Computed values

When Zr-site Mg in zirconium dioxide (space group P42/nmc) is calculated with r2SCAN meta-GGA (remark: this charge state isn't settled), the shortest Mg–O separation, defect charge +2 is 1.91 Å and the magnesium displacement from the lattice site in the +2 charge state is 0.56 Å.